DFT results

Formula & Space group & Case & Functional & Remark & Result \\
\hline
Ni₅Fe₃ & #123 & under 3 GPa pressure & PBEsol & - & calculated bandgap 0.00 eV \\
YInPo₂ & #166 & - & PET-MAD-S 1.6 (machine-learned potential) & - & lowest zone-center optical phonon frequency (negative if imaginary) 41.69 cm-1 \\
Ga₂Co₂Ge & #164 & -1% (0001) biaxial strain & r2SCAN & - & average volume per atom 13.1 Å^3/atom \\
AlCd₂ & #71 & - & r2SCAN & - & average volume per atom 20.2 Å^3/atom \\
W₂Hf₂C₃ & #12 & - & r2SCAN & - & heat of formation -0.65 eV/atom \\
Zn₂PdAgTi₈ & #139 & ε_[001] = -1%, uniaxial & PET-MAD-S 1.6 (machine-learned potential) & doubtful: it relaxed to a cell whose proportions differ from the given one's by over 8% & ΔE vs. the undeformed cell 0.121 meV per atom; uniaxial stress (tension positive) -0.316 GPa \\
GeSiO4 & P-421m & -1.6% biaxial strain in the (100) plane & PBEsol & - & lowest zone-center optical phonon frequency (negative if imaginary) 185.1 cm-1; average high-frequency dielectric constant 3.831; direction-averaged n(0) 1.957 \\
Te₂SeSO₈ & #8 & - & GW (G₀W₀@r2SCAN) & - & calculated smallest direct gap 4.806 eV \\
V4Nb3 & R-3m & on the lattice of V4Mo3 & SG4 & - & average DOS within approximately ±0.2 eV of the Fermi level 1.545 states/eV per atom \\
Ni₄Co₂Fe₆Mn₃ & #2 & - & PBEsol & doubtful & a-axis lattice constant 4.223 Å; b lattice parameter 4.225 Å; unit-cell parameter c 10.11 Å; crystallographic density D_x 9.151 g cm⁻³; average nearest-neighbor distance ⟨d_NN⟩ 2.427 Å \\
ZnCu₂SiS₃Te & #38 & Cm site ordering, fraction of unlike pairs = 42% & PET-OMat-S (machine-learned potential) & - & average volume per atom 20.3 Å^3/atom \\
TaCaNO₂ & #99 & - & PBEsol & - & electron effective mass 0.53 m_e \\
LaCrO4 & I41/a & spins alternating (001) planes & r2SCAN & - & magnetic moment per atom 0.00 Bohr magnetons per atom \\
MoInO2 & R-3m & - & PBEsol & - & heat of formation -1.36 eV/atom \\
Al₃CoHf₂ & #65 & - & MACE-MPA-0 (machine-learned potential) & - & heat of formation -0.32 eV/atom \\
CSe2 & P-3m1 & - & LDA & - & average DOS within approximately ±0.4 eV of the Fermi level 0.522 states/eV per atom; structural energy difference relative to the Pbcn form 444.4 meV per atom \\
AlPtV₆ & #200 & - & MACE-MPA-0 (machine-learned potential) & without LO-TO splitting & highest phonon wavenumber at q = 0 (without LO–TO splitting) 330 cm-1 \\
C15 ZrFe2 & Fd-3m & - & PBEsol+DMFT & - & largest persistent d-electron local moment in the paramagnet 1.001 Bohr magnetons; instantaneous d-shell moment (maximum over sites) 2.066 Bohr magnetons; quasiparticle mass enhancement factor m*/m_b 2.234 \\
ScYN₂ & #12 & - & WC & - & calculated bandgap 0.00 eV \\
Pt6SiSb & P4/mmm & - & WC & doubtful: it includes the strain energy of another functional's geometry & heat of formation -0.22 eV/atom \\
ferric arsenate (FeAsO₄) & #5 & - & PBEsol & doubtful & electron effective mass 4.51 m_e \\
MoNb₃Ti₂C₄ & #156 & - & PBEsol & - & average volume per atom 12.4 Å^3/atom \\
Ga₆Nb₅ & #65 & - & PET-MAD-S 1.6 (machine-learned potential) & - & modulus of rigidity (Hill average) 70.89 GPa; VRH-averaged elastic modulus E 183.2 GPa; Poisson's ratio (Hill) 0.292; speed of sound (longitudinal, polycrystalline) 5.463 km/s; transverse acoustic velocity v_T in polycrystalline form 2.962 km/s; Debye temperature from elastic constants 386.6 K \\
Zn₂Cu₄MnMg & #123 & - & AM05 & - & magnetic moment per atom 0.00 Bohr magnetons per atom \\